gas-phase ion-pair formation e⁻ + AcOMe → CH3OC(O)CH2⁺ (rearranged) + H⁻ + e⁻, parent molecule: methyl acetate by B2GP-PLYP-D3(BJ)//ωB97X-D3(BJ) (remark: not checked against measurements) → thermochemical threshold energy at 0 K 12.06 eV
gas-phase dissociative electron attachment e⁻ + GaCl2(OMe) → GaCl(OMe)⁻ + Cl by PBE0-D3(BJ)//ωB97X-D3(BJ) (remark: not checked against measurements) → thermochemical threshold energy at 0 K 1.54 eV
gas-phase dissociative ionization e⁻ + W(vinyl)Cl5 → W(vinyl)Cl4⁺ + Cl + 2 e⁻ by ωB97M-V//ωB97X-D3(BJ) (remark: not checked against measurements) → thermochemical threshold energy at 0 K 10.02 eV
gas-phase ion-pair formation e⁻ + InMe2(GeH3) → InMe2⁺ + GeH3⁻ + e⁻ by ωB97M-V//ωB97X-D3(BJ) (remark: not checked against measurements) → thermochemical threshold energy at 0 K 6.79 eV
electron-induced heterolytic cleavage BH2F → BHF⁺ + H⁻ in the gas phase by r2SCAN-D4//ωB97X-D3(BJ) (remark: not checked against measurements) → thermochemical threshold energy at 0 K 11.71 eV
dissociative electron attachment to gas-phase HCN yielding CH⁻ + N, parent molecule: hydrogen cyanide by ωB97M-V//ωB97X-D3(BJ) (remark: not checked against measurements) → thermochemical threshold energy at 0 K 8.41 eV
gas-phase dissociative electron attachment e⁻ + PhCN → Ph + CN⁻, parent molecule: benzonitrile by CCSD(T)//ωB97X-D3(BJ) (remark: not checked against measurements) → thermochemical threshold energy at 0 K 1.88 eV
the gas-phase ion-pair formation e⁻ + P(SH)2 → P(SH)⁺ + SH⁻ + e⁻ by B2GP-PLYP-D3(BJ)//ωB97X-D3(BJ) (remark: not checked against measurements) → thermochemical threshold energy at 0 K 8.77 eV
gas-phase dissociative electron attachment e⁻ + EtOH → C2H5⁻ + OH, parent molecule: ethanol by B2GP-PLYP-D3(BJ)//ωB97X-D3(BJ) (remark: not checked against measurements) → thermochemical threshold energy at 0 K 4.21 eV
the gas-phase dissociative ionization e⁻ + HONO → NO2⁺ + H + 2 e⁻, parent molecule: nitrous acid by B2GP-PLYP-D3(BJ)//ωB97X-D3(BJ) (remark: this method's mean absolute error is over its lab check's limit) → thermochemical threshold energy at 0 K 12.60 eV
the gas-phase dissociative electron attachment e⁻ + HfHF2 → HfF2⁻ + H by r2SCAN-D4//ωB97X-D3(BJ) (remark: not checked against measurements) → thermochemical threshold energy at 0 K 2.28 eV
gas-phase dissociative electron attachment e⁻ + Ir(MeCp)(CO)2 → Ir(MeCp)(CO)⁻ + CO by B2GP-PLYP-D3(BJ)//ωB97X-D3(BJ) (remark: not checked against measurements) → thermochemical threshold energy at 0 K 1.45 eV